Calculated properties

LDA gives tetragonal Fe1 Ni2 Pt1 (P4/mmm) a net magnetic moment of 1.14 μB per atom.
PBE+U predicts that triclinic O6 Rh1 Sb1 V2 (P1) has a net magnetic moment of 0.00 μB per atom.
PBEsol gives triclinic Cd2 Mn2 S1 Se3 (P1) (+2.4% axial strain along [001] at fixed cross-section) a net magnetic moment of 0.00 μB per atom.
r²SCAN predicts that BaCaMnCoO5 (I4/mmm) (-1% uniaxial strain along [001]) has a net magnetic moment of 0.78 μB per atom.
HSE06 predicts that cubic Lu1 Mn6 Se8 (Fm-3m) (+1% [111] uniaxial strain) (remark: not the ground state) has a net magnetic moment of 1.93 μB per atom.
LDA+U predicts that TiMnO3-II (2.5 GPa) has a net magnetic moment of 0.00 μB per atom.
r²SCAN predicts that monoclinic Co4 Cu5 Ni1 (P2/m) (+1.6% axial strain along [100] at fixed cross-section) has a net magnetic moment of 0.79 μB per atom.
PBEsol predicts that orthorhombic Ag1 Fe2 Ga1 Te4 (Fmm2) (remark: not the ground state) has a net magnetic moment of 0.85 μB per atom.